Simulation summary

| Crystal | Case | Method | Remark | Harmonic free energy of adsorption at 10 Pa and 200 °C [eV] | Harmonic free energy of adsorption at 10 Pa and 300 °C [eV] | Harmonic free energy of adsorption at 10 Pa and 400 °C [eV] |
|---|---|---|---|---|---|---|
| AlH₂(N,N′-dimethylacetamidinate) adsorbed on Al/Ir-terminated IrAl(110) | Me-amd: N,N'-dimethylacetamidinate | r2SCAN+rVV10//rev-vdW-DF2 | the same calculation in rev-vdW-DF2 missed its lab check on binding energies; a bond is so stretched that an adsorbate may be little more than its pieces | -3.16 | -2.89 | -2.62 |
| MoOF₂/Mo(321) | - | RPBE//rev-vdW-DF2 | the same calculation in rev-vdW-DF2 missed its lab check on binding energies; some starts fell apart, so it may be short-lived | -2.46 | -2.16 | -1.86 |
| SiH₃Cl on Si-terminated tetragonal MoSi₂(112) | - | optB88-vdW//rev-vdW-DF2 | the same calculation in rev-vdW-DF2 missed its lab check on binding energies | 0.68 | 0.89 | 1.10 |
| Si₂H₆ adsorbed on the Si-terminated C54 TiSi₂(111) surface | - | optB88-vdW//rev-vdW-DF2 | the same calculation in rev-vdW-DF2 missed its lab check on binding energies; some starts fell apart, so it may be short-lived | 0.63 | 0.87 | 1.10 |
| NO adsorbed on Al-terminated theta-CuAl₂(001) | - | RPBE//rev-vdW-DF2 | the same calculation in rev-vdW-DF2 missed its lab check on binding energies; some starts fell apart, so it may be short-lived | -1.42 | -1.16 | -0.90 |
| Ru(dmbd)(CO)3 adsorbed on Ru(10-15) | dmbd: 2,3-dimethylbutadiene | rev-vdW-DF2 | this method missed its lab check on binding energies | -2.49 | -2.14 | -1.79 |
| AlCl2I adsorbed on Al/Sc-terminated Al3Sc(111) | - | RPBE//rev-vdW-DF2 | the same calculation in rev-vdW-DF2 missed its lab check on binding energies; some starts fell apart, so it may be short-lived | 0.10 | 0.35 | 0.61 |
| CH3CHNH adsorbed on Rh(111) | - | rev-vdW-DF2 | this method missed its lab check on binding energies | -0.27 | 0.01 | 0.28 |